Simulation summary

Calculations on the Ga₆PAs₅ (010) surface (space group Cm) (11.9 Å film) with r²SCAN yield a calculated Eg (direct) of 1.566 eV.
Calculations on Ge₂Si (space group P2₁) with GLLB-SC yield a calculated Eg (direct) of 1.259 eV.